Calculated properties

In-Ga-Zn oxide (amorphous, 5:1:6 metal atomic ratio), O atom (bonded to 1 In, 1 Ga and 1 Zn; 2.70 Å from the defect) at an O vacancy holding one H (charge -1; as H on metal; the missing O was bonded to 1 In, 1 Ga and 2 Zn; nearest metals Zn at 1.9 Å, Ga at 1.9 Å, In at 2.2 Å, Zn at 2.3 Å and Zn at 3.4 Å); HSE06 on r2SCAN geometries (remark: such values missed their lab check; a learned potential made the glass; it may ionize in a larger cell; metals trap two of the electrons, and in HSE06 such forms are almost never as stable as charge +1); quadrupole coupling C_Q of ¹⁷O: 3.61 MHz
wurtzite AlN with Zn on 16.7% of the cation sites and Si on 16.7% of the cation sites, (0001) film at -2% biaxial strain, one quasi-random Al32Zn8Si8N48 cell; DFT-LDA (remark: the same calculation in r2SCAN+rVV10 missed its lab check); electromechanical coupling kt²: 2.6 %
reaction CaI(g) + e⁻ → Ca⁺(g) + I⁻(g) + e⁻; B2GP-PLYP-D3(BJ)//ωB97X-D3(BJ) (remark: not checked against measurements); thermochemical threshold energy at 0 K: 5.96 eV
gaseous Mo(cod)(CO)2, name: dicarbonyl(1,5-cyclooctadiene)molybdenum; r2SCAN-D4//ωB97X-D3(BJ) (remark: not checked against measurements); vertical ionization energy: 6.59 eV; adiabatic ionization energy: 6.43 eV; vertical electron affinity: 0.92 eV; adiabatic electron affinity: 1.20 eV; anion vertical detachment energy: 1.47 eV
Al₃Sc (Pm-3m), Ga at the Sc position (Ga_Sc); r2SCAN meta-GGA; relaxation volume (216-site supercell): 1.2 Å³; distance from the defect atom to the nearest Al atom: 2.86 Å; Bader charge of the Ga defect atom: -0.48 e
HfSi₂ (Cmcm), [10-1](010) slip, glide-plane interlayer distance 1.55 Å, c the shortest and b the longest cell axis; r2SCAN meta-GGA; slip vector length: 5.160 Å
S at the coincidence interface of Rh(111) with O-terminated α-quartz SiO2(0001), one solute atom per 0.81 nm², matched at 13:4 surface cells, rotated by 13.9°, SiO2 strained by -1.5% and -1.5%; DFT (PBEsol) (remark: the same calculation in r2SCAN missed its lab check; an idealized interface, with no sites tried inside the SiO2; the fracture surfaces are metastable; the bare oxygen-rich face may have a lower form); Rice-Wang change in the work of separation per solute atom (negative if embrittling) (solute on the Rh fracture surface): -3.16 eV
AlRh (Pm-3m), freestanding 0.77-nm-thick (111)-oriented thin film, 9 atomic layers thick, Al-terminated top and bottom, current in the [10-1] direction at 300 K, site-projected within atomic spheres; r2SCAN meta-GGA; share of the ballistic conductance (layer 1 from the top, Al): 5.0 %; share of the ballistic conductance (layer 2 from the top, Rh): 22.5 %; share of the ballistic conductance (layer 3 from the top, Al): 2.8 %; share of the ballistic conductance (layer 4 from the top, Rh): 18.8 %; share of the ballistic conductance (layer 5 from the top, Al): 1.9 %
wurtzite AlN with Sr on 4.17% of the cation sites and Sn on 4.17% of the cation sites, stress-free, one quasi-random Al44Sr2Sn2N48 cell; HSE06 hybrid DFT; longitudinal sound speed along c at open circuit: 10.11 km/s
Be-doped GaAs (F-43m, 6.9×10²⁰ cm⁻³, 3.12% of Ga sites substituted), regularly spaced neutral dopants, constrained to the pristine r2SCAN cell; r2SCAN meta-GGA (remark: not checked against measurements); change from spin-orbit coupling in the Fermi level's depth in the band (undoped host with as many holes in rigid bands): 0.097 eV
gaseous bis(cyclopentadienyl)dimethylhafnium (HfCp2Me2), Hf atom (bonded to 12 C), isolated molecule; HSE06 ΔSCF on r2SCAN+rVV10 geometries (remark: its lab check passed, but lacked some of these elements; its calibration, in a metal, may not carry over; less sure for a transition metal in a compound); core-level Hf 4f7/2 binding energy (from the vacuum level, calibrated to one measured line): 20.78 eV
CoSi (P213), N on Si's site; RPBE + defect scattering theory (remark: not checked against measurements; only the initial slope, as a whole at.% may add far less); residual resistivity in the dilute limit: 480 μΩ cm per at.%
gas-phase ion-pair formation e⁻ + Al(nPr)Cl → Al(nPr)⁺ + Cl⁻ + e⁻; ωB97M-V//ωB97X-D3(BJ) (remark: not checked against measurements); thermochemical threshold energy at 0 K: 7.31 eV
a-InGaZnO₄, Zn atom (bonded to 5 O; 2.88 Å from the defect) at interstitial H (charge -1; as a hydroxyl; nearest metals Zn at 2.4 Å, Zn at 2.4 Å, Zn at 2.4 Å, Zn at 2.9 Å and Zn at 3.0 Å); r2SCAN meta-GGA (remark: not checked against measurements; a learned potential made the glass; metals trap two of the electrons, and in HSE06 such forms are almost never as stable as charge +1; includes a lasting rearrangement of the glass; without the cell's charged background, about 0.2 eV higher per unit of positive charge; with the core hole its sign may differ); initial-state Zn 1s binding-energy shift (relative to its element's mean in the defect-free film): -0.24 eV; initial-state Zn 1s binding-energy shift (relative to the same atom without the defect): -0.26 eV
In-Ga-Zn oxide (amorphous, 1:3:2 metal atomic ratio), O atom (bonded to 2 Ga and 1 Zn at 1.82 to 2.00 Å) (the lower in coupling of 2 such), undefected host, quenched structure no. 1; LAK on r2SCAN geometries (remark: such values missed their lab check; a learned potential made the glass); quadrupole coupling C_Q of ¹⁷O: 4.07 MHz
clean C54-TiSi₂(001), F atom (bonded to W; F-W 1.90 Å) of intact adsorbed WF6, surface concentration Γ = 0.64 nm⁻²; RPBE ΔSCF on r2SCAN+rVV10 geometries (remark: its lab check passed, but had no case like this; the thin slab distorts; the surface is metastable, as it has a lower form; at best metastable, as a reacted form is lower); core-level F 1s binding energy (from the Fermi level, calibrated to one measured line): 682.93 eV
H-transfer step from adsorbed CH₃N(CH₃)CH₂C(CH₂)O to the Cu(111) surface, CH₃N(CH₃)CH₂C(CH₂)O* → CH₃N(CH₃)CHC(CH₂)O* + H*; optB88-vdW//rev-vdW-DF2 (remark: the same calculation in rev-vdW-DF2 missed its lab check); activation barrier from the adsorbed reactant: 0.92 eV
CO₂ on amorphous SiO₂ with 4.1 OH/nm², intact molecule, surface coverage 0.69 nm^-2; r2SCAN+rVV10 (remark: one small patch, and a learned potential made the glass; the surface is metastable, as it has a lower form; at best metastable, as a reacted form is lower in r2SCAN+rVV10); shortest hydrogen bond (O-H···O, from the surface's H to the acceptor): 1.94 Å; largest change in C-O bond length on adsorption: 0.004 Å
wurtzite OZn (P6₃mc), Mg at the Zn position (Mg_Zn), charge state q = 0; r2SCAN meta-GGA; on-site force constant of Mg (softest direction): 13.2 eV/Å²; on-site force constant of Mg (intermediate direction): 14.1 eV/Å²; on-site force constant of Mg (stiffest direction): 14.1 eV/Å²
dissociative electron attachment to gas-phase ReO₂F₂ yielding F⁻ and ReO₂F; CCSD(T)//ωB97X-D3(BJ) (remark: not checked against measurements; some of this molecule's thresholds have a large triples correction); thermochemical threshold energy at 0 K: 0.75 eV
wurtzite GaN, defect pair of P at the N position and H in an interstitial position (P_N–Hᵢ), charge -1, Cs symmetry, local vibrational mode: the 2nd highest of 3; HSE06 at r2SCAN's lattice; harmonic wavenumber: 1375 cm-1
the reaction CH2CH* → C2H2* + H* on Ir(211); rev-vdW-DF2 (remark: this method missed its lab check); activation barrier from the adsorbed reactant: 0.60 eV
one CH₄ molecule on freestanding O-doped porous monolayer h-BN (one N and the three adjacent atoms removed, O substituting for the 6 rim atoms); HSE06-D3(BJ) on r2SCAN+rVV10 geometries (remark: r2SCAN+rVV10 missed its lab check on the few such cases measured); adsorption energy (in its physisorption well, negative if bound): -0.146 eV
wurtzite Al0.67Sc0.33N with In on 16.7% of the cation sites, stress-free, one quasi-random Al24Sc16In8N48 cell; HSE06 hybrid DFT (remark: the same calculation in r2SCAN+rVV10 missed its lab check); optical permittivity perpendicular to c: 5.02; optical permittivity along c: 5.26
the reaction Co(CH2CCH2)(CO)* → Co(CH2CCH2)* + CO* on Co(0001); harmonic transition-state theory on rev-vdW-DF2 (remark: this method missed its lab check on barriers); log10 of the forward rate constant in s⁻¹ (200 °C): 8.0; log10 of the forward rate constant in s⁻¹ (300 °C): 9.0; log10 of the forward rate constant in s⁻¹ (400 °C): 9.6; log10 of the backward rate constant in s⁻¹ (300 °C, per site at unit coverages): 10.9
clean TiN(100) slab, surface Ti atom (bonded to H and 5 N; 0.1 Å above the adsorbate-free surface's top heavy atom) beside reacted HF (split into F (on Ti) and H (on Ti)), surface concentration Γ = 0.86 nm⁻²; PBEsol ΔSCF on r2SCAN+rVV10 geometries (remark: its lab check passed, but had no case like this; other products may be lower); core-level Ti 2p3/2 binding-energy shift (relative to the substrate's own line): 0.14 eV
a 5-layer stack of MoS2 in AbA BcB CbC BcB AbA stacking, sites lettered from the bottom, anions in capitals; HSE06 on r2SCAN+rVV10 geometries (remark: not checked against measurements); mean electrostatic potential at layer 2's atoms minus layer 1's (from the bottom): -43.8 mV; mean electrostatic potential at layer 3's atoms minus layer 2's (from the bottom): -0.9 mV; mean electrostatic potential at layer 4's atoms minus layer 3's (from the bottom): 0.9 mV; mean electrostatic potential at layer 5's atoms minus layer 4's (from the bottom): 43.8 mV
dissociation of adsorbed Mo(NH)(CO)₃ into adsorbed MoN(CO)₃ and H on Mo/N-terminated β-Mo₂N(001); RPBE//rev-vdW-DF2; activation barrier from the adsorbed reactant: 1.57 eV
the reaction CH3C(CH2)CH2* → tmm* + H* on Ru(10-11), tmm: trimethylenemethane; RPBE//rev-vdW-DF2 (remark: not checked against measurements); reaction energy (each species adsorbed separately): -0.19 eV
Ge–Ge bond rupture on OH⁻ attack in aqueous medium (germanium represented by the cluster GeH(GeH₃)₂–GeH₃), adduct-free direct pathway, 1 M etchant, 3 added explicit waters; B3LYP-D4/C-PCM (remark: this method missed its lab check; ωB97M-V's barriers for Ge and SiGe are far above those from measured etch rates); Gibbs energy rise at 25 °C (between the two points that set ωB97M-V's barrier): 116.3 kJ/mol
elementary step Ni(CH₃N(CH₃)CH₂CHN(CH₃)CH₃)_ad → Ni_ad + CH₃N(CH₃)CH₂CHN(CH₃)CH₃_ad on silicon-terminated NiSi₂(111); optB88-vdW//rev-vdW-DF2 (remark: the same calculation in rev-vdW-DF2 missed its lab check; an earlier saddle may be higher); activation barrier from the adsorbed reactant: 0.86 eV
In-Ga-Zn oxide (amorphous, 1:1:2 metal atomic ratio), O atom (bonded to 1 In, 1 Ga and 1 Zn at 1.81 to 2.16 Å), undefected host, quenched structure no. 1; r2SCAN with semicore states (remark: such values missed their lab check; a learned potential made the glass); quadrupole coupling C_Q of ¹⁷O: 4.71 MHz